Relaxed structures from a DFT study of Be on Ga's site next to F on N's site in GaN (P63mc)

They can include metastable forms, forms that only their symmetry keeps from distorting, and reference structures, such as a clean host or a free molecule. Many lattices were held, and may come from another functional. Learned potentials proposed many of the starting structures, and made any amorphous part.

A supercell with the defect (1 Be, 1 F, 35 Ga and 35 N atoms, charge +1), relaxed in r2SCAN:
72
Lattice="-7.9599 2.7574 5.1846 7.9599 -2.7574 5.1846 4.7759 8.2721 5.1846" pbc="T T T"
N -0.002 1.829 1.952
Ga 1.59 0.854 2.529
Ga -1.615 0.902 2.607
N 6.369 -1.848 4.539
N 1.585 0.913 4.512
N -3.193 3.666 4.534
N 0.007 3.679 4.544
N 3.194 3.688 4.545
N -1.631 0.926 4.554
N 4.779 0.907 4.55
Ga -0.026 1.837 5.145
Ga 3.187 1.845 5.144
Ga 4.742 -0.938 5.191
Ga -3.258 1.821 5.196
Ga 6.353 1.861 5.188
Ga -1.575 4.594 5.184
Ga 1.601 4.605 5.188
Ga 4.79 4.609 5.184
Ga 3.252 7.335 5.199
N 6.37 7.316 7.003
N 4.755 -0.932 7.149
N -3.187 1.833 7.143
N -0.011 1.845 7.131
N 3.19 1.847 7.13
N 6.37 1.828 7.139
N -4.781 4.591 7.135
N -1.598 4.592 7.135
N 1.592 4.6 7.141
N 4.782 4.585 7.139
N 7.968 4.58 7.141
N -0.002 7.366 7.148
N 3.187 7.351 7.144
Ga 1.591 0.924 7.54
Ga 4.793 6.439 7.747
Ga 7.941 6.43 7.747
Ga -1.604 0.908 7.766
Ga 4.781 0.908 7.763
Ga 7.971 0.929 7.784
Ga -3.173 3.659 7.786
Ga 0.001 3.691 7.765
Ga 3.189 3.695 7.767
Ga 6.375 3.674 7.782
Ga 9.562 3.682 7.788
Ga -1.59 6.437 7.775
Ga 1.593 6.445 7.778
Ga -4.774 6.453 7.785
Ga -0.026 9.193 7.84
F 1.59 1.093 9.672
N 0.004 3.689 9.723
N 3.186 3.696 9.726
N 6.375 3.675 9.738
N 9.587 3.685 9.741
N -1.589 6.43 9.726
N 1.593 6.445 9.733
N 4.776 6.445 9.709
N 7.952 6.425 9.709
N -3.06 9.235 9.791
N -0.123 9.23 9.791
Ga 6.368 7.338 10.342
Ga -0.177 1.941 10.432
Ga 3.356 1.947 10.431
Ga 1.592 4.618 10.38
Ga 4.8 4.629 10.375
Ga 7.979 4.595 10.377
Ga -0.004 7.36 10.372
Ga 3.188 7.353 10.379
Be -1.591 9.697 10.517
N 1.595 4.596 12.325
N 4.78 4.61 12.33
N 3.207 7.344 12.338
N 6.369 7.355 12.314
Ga 4.8 6.444 13.026

A supercell with the defect (1 Be, 1 F, 35 Ga and 35 N atoms, charge +1), relaxed in HSE06:
72
Lattice="-7.9599 2.7574 5.1846 7.9599 -2.7574 5.1846 4.7759 8.2721 5.1846" pbc="T T T"
N -0.003 1.83 1.951
Ga 1.59 0.855 2.527
Ga -1.617 0.902 2.606
N 6.37 -1.846 4.541
N 1.585 0.913 4.514
N -3.194 3.668 4.536
N 0.007 3.68 4.544
N 3.194 3.688 4.545
N -1.632 0.925 4.554
N 4.779 0.908 4.55
Ga -0.027 1.838 5.142
Ga 3.188 1.846 5.14
Ga 4.74 -0.937 5.191
Ga -3.259 1.821 5.197
Ga 6.352 1.862 5.188
Ga -1.573 4.595 5.184
Ga 1.602 4.605 5.187
Ga 4.791 4.607 5.186
Ga 3.252 7.335 5.199
N 6.37 7.313 7.01
N -3.186 1.833 7.144
N -0.011 1.845 7.129
N 3.189 1.846 7.128
N 6.369 1.828 7.14
N -4.779 4.592 7.134
N -1.597 4.592 7.136
N 1.592 4.599 7.143
N 4.781 4.584 7.141
N 7.968 4.579 7.143
N -0.002 7.365 7.149
N 3.186 7.351 7.145
N 4.755 -0.931 7.15
Ga 1.59 0.925 7.525
Ga 4.792 6.437 7.746
Ga 7.943 6.428 7.746
Ga -1.603 0.908 7.765
Ga 4.78 0.908 7.763
Ga 7.971 0.93 7.783
Ga -3.172 3.658 7.785
Ga 0.001 3.69 7.765
Ga 3.189 3.693 7.767
Ga 6.375 3.674 7.783
Ga 9.563 3.682 7.788
Ga -1.589 6.437 7.775
Ga 1.592 6.444 7.778
Ga -4.773 6.454 7.785
Ga -0.028 9.194 7.839
F 1.59 1.105 9.668
N 0.002 3.69 9.725
N 3.187 3.697 9.728
N 6.375 3.675 9.74
N 9.587 3.685 9.742
N -1.59 6.429 9.727
N 1.593 6.444 9.734
N 4.776 6.445 9.71
N 7.952 6.425 9.71
N -3.064 9.23 9.791
N -0.119 9.225 9.791
Ga 6.367 7.336 10.339
Ga -0.184 1.946 10.434
Ga 3.363 1.952 10.433
Ga 1.592 4.617 10.379
Ga 4.801 4.631 10.375
Ga 7.979 4.594 10.376
Ga -0.004 7.357 10.373
Ga 3.188 7.352 10.378
Be -1.591 9.692 10.519
N 1.595 4.596 12.325
N 4.78 4.609 12.331
N 3.206 7.344 12.34
N 6.368 7.357 12.313
Ga 4.801 6.443 13.024

A supercell with the defect (1 Be, 1 F, 35 Ga and 35 N atoms, charge +1), relaxed in PBEsol:
72
Lattice="-7.9599 2.7574 5.1846 7.9599 -2.7574 5.1846 4.7759 8.2721 5.1846" pbc="T T T"
N -0.003 1.83 1.953
Ga 1.59 0.855 2.528
Ga -1.616 0.902 2.607
N 6.367 -1.848 4.539
N 1.585 0.914 4.512
N -3.192 3.666 4.534
N 0.007 3.679 4.544
N 3.194 3.689 4.545
N -1.631 0.925 4.554
N 4.779 0.908 4.55
Ga -0.026 1.837 5.144
Ga 3.187 1.846 5.142
Ga 4.741 -0.937 5.192
Ga -3.257 1.82 5.197
Ga 6.353 1.862 5.189
Ga -1.575 4.595 5.185
Ga 1.601 4.605 5.188
Ga 4.791 4.61 5.186
Ga 3.25 7.333 5.198
N 6.37 7.316 7.006
N 4.755 -0.931 7.15
N -3.187 1.833 7.143
N -0.012 1.846 7.13
N 3.19 1.847 7.129
N 6.369 1.829 7.139
N -4.779 4.592 7.136
N -1.597 4.593 7.135
N 1.592 4.6 7.141
N 4.781 4.585 7.139
N 7.968 4.58 7.142
N -0.002 7.365 7.148
N 3.187 7.351 7.144
Ga 1.59 0.924 7.532
Ga 4.794 6.439 7.747
Ga 7.942 6.43 7.748
Ga -1.604 0.908 7.766
Ga 4.782 0.908 7.763
Ga 7.971 0.93 7.784
Ga -3.172 3.658 7.786
Ga 0.002 3.691 7.765
Ga 3.189 3.695 7.766
Ga 6.375 3.675 7.783
Ga 9.562 3.683 7.788
Ga -1.589 6.437 7.775
Ga 1.593 6.445 7.779
Ga -4.773 6.454 7.786
Ga -0.026 9.193 7.84
F 1.59 1.076 9.678
N 0.004 3.69 9.723
N 3.185 3.697 9.725
N 6.375 3.676 9.738
N 9.586 3.685 9.741
N -1.589 6.431 9.726
N 1.593 6.444 9.733
N 4.775 6.445 9.709
N 7.952 6.424 9.709
N -3.063 9.234 9.789
N -0.119 9.228 9.789
Ga 6.367 7.337 10.341
Ga -0.183 1.944 10.434
Ga 3.362 1.95 10.433
Ga 1.592 4.617 10.38
Ga 4.8 4.629 10.376
Ga 7.979 4.594 10.377
Ga -0.004 7.36 10.373
Ga 3.188 7.352 10.379
Be -1.591 9.706 10.514
N 1.595 4.596 12.325
N 4.78 4.609 12.33
N 3.206 7.344 12.338
N 6.368 7.353 12.314
Ga 4.799 6.443 13.025

A supercell with the defect (1 Be, 1 F, 35 Ga and 35 N atoms, charge +1), relaxed in RPBE:
72
Lattice="-7.9599 2.7574 5.1846 7.9599 -2.7574 5.1846 4.7759 8.2721 5.1846" pbc="T T T"
N -0.001 1.828 1.956
Ga 1.59 0.853 2.529
Ga -1.616 0.902 2.608
N 6.366 -1.85 4.538
N 1.585 0.914 4.512
N -3.191 3.664 4.533
N 0.008 3.678 4.546
N 3.197 3.693 4.547
N -1.634 0.926 4.556
N 4.78 0.908 4.553
Ga -0.027 1.836 5.147
Ga 3.187 1.848 5.145
Ga 4.739 -0.939 5.191
Ga -3.262 1.821 5.197
Ga 6.355 1.861 5.188
Ga -1.575 4.594 5.184
Ga 1.602 4.607 5.188
Ga 4.795 4.618 5.184
Ga 3.254 7.334 5.198
N 6.37 7.323 6.989
N 4.754 -0.933 7.149
N -3.187 1.834 7.143
N -0.011 1.844 7.135
N 3.189 1.847 7.134
N 6.371 1.828 7.14
N -4.781 4.592 7.139
N -1.598 4.592 7.136
N 1.591 4.601 7.142
N 4.782 4.586 7.139
N 7.968 4.582 7.14
N -0.002 7.368 7.148
N 3.187 7.351 7.144
Ga 1.591 0.919 7.539
Ga 4.798 6.442 7.742
Ga 7.937 6.433 7.742
Ga -1.605 0.907 7.765
Ga 4.782 0.908 7.762
Ga 7.972 0.929 7.786
Ga -3.173 3.659 7.788
Ga 0.002 3.69 7.765
Ga 3.189 3.696 7.766
Ga 6.376 3.675 7.782
Ga 9.562 3.684 7.788
Ga -1.589 6.438 7.774
Ga 1.593 6.446 7.778
Ga -4.773 6.454 7.786
Ga -0.027 9.195 7.843
F 1.591 1.016 9.695
N 0.008 3.684 9.723
N 3.181 3.694 9.725
N 6.375 3.675 9.738
N 9.588 3.687 9.741
N -1.588 6.431 9.725
N 1.59 6.448 9.734
N 4.775 6.445 9.705
N 7.95 6.425 9.704
N -3.05 9.248 9.791
N -0.132 9.243 9.792
Ga 6.367 7.336 10.341
Ga -0.182 1.937 10.435
Ga 3.36 1.945 10.434
Ga 1.591 4.619 10.381
Ga 4.799 4.629 10.374
Ga 7.979 4.595 10.376
Ga -0.007 7.369 10.371
Ga 3.188 7.352 10.378
Be -1.591 9.727 10.507
N 1.595 4.597 12.326
N 4.779 4.61 12.329
N 3.208 7.342 12.337
N 6.369 7.35 12.311
Ga 4.8 6.443 13.027
